First-principles data

non-crystalline SiO2 with 4.1 surface OH groups per square nanometer, reaction O-[C3H9Si]* + Ni(dmap)2 → O-Ni(dmap)* + [C3H9Si]dmap (Ni(dmap)2 = bis(1-dimethylamino-2-propoxo)nickel) at a full inhibitor layer of (dimethylamino)trimethylsilane (bound by SiMe3(NMe2) + H* → SiC3H9* + C2H7N; 2.8 per nm²), less one molecule per cell,, 1.45 nm² cell; r2SCAN+rVV10 (remark: one patch of a glass that a learned potential made; the slab has a lower form); shorter reacting Si–O bond distance at the saddle point: 1.76 angstrom; longer active Si-O distance in the transition state: 2.41 angstrom; shorter reacting Ni–O bond distance at the saddle point: 1.89 angstrom; longer active Ni-O distance in the transition state: 3.39 angstrom; TS bond length of the reacting Ni–N pair: 1.93 angstrom
clean (110) surface of molybdenum, reaction Si(OH)(OtBu)3 → Si(OtBu)3* + OH* (Si(OH)(OtBu)3 = tris(tert-butoxy)(hydroxy)silane) at a full inhibitor layer of aniline (bound by aniline → C6H6N* + ½ H2; 2.6 per nm²), 1.54 nm² cell; r2SCAN+rVV10 (remark: an unconfirmed saddle; the inhibitors move aside, over an unknown barrier); TS bond length of the reacting Si–O pair: 2.28 angstrom; TS bond length of the reacting Si–Mo pair: 4.71 angstrom; TS bond length of the reacting O–Mo pair: 2.41 angstrom
non-crystalline HfO2 with 6.7 surface OH groups per square nanometer, reaction O-[C4H12NSi]* + Hf(OiPr)4 → O-Hf(OiPr)3* + [C4H12NSi]OiPr (Hf(OiPr)4 = tetraisopropoxohafnium) at a full inhibitor layer of bis(dimethylamino)dimethylsilane (bound by SiMe2(NMe2)2 + H* → SiC4H12N* + C2H7N; 1.7 per nm²), less one molecule per cell,, 1.19 nm² cell; r2SCAN+rVV10 (remark: one patch of a glass that a learned potential made); shorter reacting Si–O bond distance at the saddle point: 1.79 angstrom; longer active Si-O distance in the transition state: 2.00 angstrom; shorter reacting Hf–O bond distance at the saddle point: 2.11 angstrom; longer active Hf-O distance in the transition state: 2.18 angstrom
non-crystalline Al2O3 with 7.2 surface OH groups per square nanometer, reaction O-[C3H9Si]* + MoO2(acac)2 → O-MoO(acac)2(O[C3H9Si])* (MoO2(acac)2 = bis(acetylacetonato)dioxomolybdenum) at a full inhibitor layer of (dimethylamino)trimethylsilane (bound by SiMe3(NMe2) + H* → SiC3H9* + C2H7N; 2.7 per nm²), less one molecule per cell,, 1.11 nm² cell; r2SCAN+rVV10 (remark: an unconfirmed saddle; one patch of a glass that a learned potential made; the slab has a lower form); shorter reacting Si–O bond distance at the saddle point: 1.83 angstrom; longer active Si-O distance in the transition state: 2.06 angstrom; TS bond length of the reacting Mo–O pair: 2.09 angstrom